Calculated properties

| Compound | Space group | Case | Method | Remark | Total magnetization of the cell [Bohr magnetons] | Highest spin magnetic moment among all atomic sites [Bohr magnetons] |
|---|---|---|---|---|---|---|
| orthorhombic PbCl<sub>2</sub> | - | Sb<sub>Pb</sub>, Sb doping level: 25% | SCAN | doubtful | 0.200 | 0.074 |
| CsAlO<sub>2</sub> | Fd-3m, No. 227 | Ge<sub>Al</sub>, site fraction 1/8 | BLYP | - | 0.926 | 0.250 |
| Ge3Sn3N8 | C2 | neutral N vacancy (site 3 of 4), 28-atom cell | HSE06 | doubtful | 0.250 | 0.068 |
| CdAs2 | I4122 | neutral As-on-Cd antisite, 24-atom cell | PBE | doubtful: the moment doesn't fit the electron count, so bands are partly filled on this k-mesh | 0.558 | 0.098 |
| Bi<sub>3</sub>SbTe<sub>6</sub> | - | Pb<sub>Bi</sub> (site 1 of 3) in a sheet, site fraction 1/6 | PBE | doubtful: the moment doesn't fit the electron count, so bands are partly filled on this k-mesh | 0.776 | 0.083 |
| GeSe<sub>2</sub> | - | In<sub>Ge</sub> in a sheet, site fraction 1/12 | HSEsol | - | 1 | 0.034 |
| CdZn<sub>5</sub>S<sub>3</sub>Se<sub>3</sub> | P3m1, No. 156 | Sb<sub>S</sub> (site 2 of 3), site fraction 1/9 | WC | doubtful: the moment doesn't fit the electron count, so bands are partly filled on this k-mesh | 0.556 | 0.081 |
| ScAlN<sub>2</sub> | P-6m2, No. 187 | V<sub>Sc</sub><sup>×</sup>, 48-atom supercell | PBE | doubtful: the moment doesn't fit the electron count, so bands are partly filled on this k-mesh | 0.702 | 0.043 |
| Sn2GeSiO8 | Cmmm | neutral Sn vacancy, 24-atom cell | LDA | doubtful: the moment doesn't fit the electron count, so bands are partly filled on this k-mesh | 0.944 | 0.184 |
| Sr<sub>2</sub>SnS<sub>4</sub> | Ama2, No. 40 | V<sub>Sr</sub><sup>×</sup> (6-fold site), 28-atom supercell | PBE | - | 2 | 0.280 |
| SnGe<sub>2</sub>Si<sub>3</sub>N<sub>8</sub> | Pm, No. 6 | Al<sub>Si</sub> (site 1 of 3), site fraction 1/6 | optB86b-vdW | doubtful: the moment doesn't fit the electron count, so bands are partly filled on this k-mesh | 0.803 | 0.175 |
| NaMnO<sub>2</sub> | P2/c, No. 13 | Cd<sub>Na</sub>, site fraction 1/8 | PBE | doubtful | 0.486 | 3.572 |
| AlSnN<sub>2</sub>H | P-6m2, No. 187 | V<sub>H</sub><sup>×</sup>, 30-atom supercell | PBEsol | doubtful: the moment doesn't fit the electron count, so bands are partly filled on this k-mesh | 0.614 | 0.019 |
| WMoSe4 | P-6m2 | neutral W vacancy, 24-atom cell | r²SCAN | doubtful: the moment doesn't fit the electron count, so bands are partly filled on this k-mesh | 1.857 | 0.236 |
| Ba4Ta2O9 | P63/m | La substituting for Ba (site 3 of 3), 1 in 8 | PBEsol | doubtful | 0.247 | 0.021 |
| Ba<sub>2</sub>MnO<sub>3</sub> | C2/c, No. 15 | O<sub>i</sub><sup>×</sup>, 24-atom supercell | PW91+U | not the ground state | 18 | 4.452 |
| CaSnF6 | R-3 | Ga substituting for Sn, 1 in 4 | PBE | - | 1 | 0.141 |
| FeSi-type OsSi | - | Si<sub>Os</sub><sup>×</sup>, 32-atom supercell | r²SCAN | - | 2 | 0.183 |
| InGa3Se3S | P3m1 | neutral H interstitial, 32-atom cell | rev-vdW-DF2 | doubtful: the moment doesn't fit the electron count, so bands are partly filled on this k-mesh | 0.556 | 0.086 |
| MnSb<sub>2</sub>Se<sub>4</sub> | P-1, No. 2 | Sb<sub>i</sub><sup>×</sup>, 28-atom supercell | HSEsol | not the ground state | 19 | 4.437 |
| B1 MgO | - | F<sub>i</sub><sup>×</sup>, 54-atom supercell | PW91 | - | 1 | 0.560 |
| wurtzite BeO | P63mc | Li substituting for Be, under +2.4% of biaxial strain in the (0001) plane, 6.25% Li | revPBE+D3(BJ) | - | 0.913 | 0.229 |
| CdZnC<sub>4</sub>N<sub>4</sub>S<sub>4</sub> | I-4, No. 82 | V<sub>N</sub><sup>×</sup>, 28-atom supercell | PBE | - | 1 | 0.716 |
| Sn3Si3N8 | P-6 | neutral N vacancy (next to 3 Sn), 28-atom cell | r²SCAN | doubtful | 0.999 | 0.124 |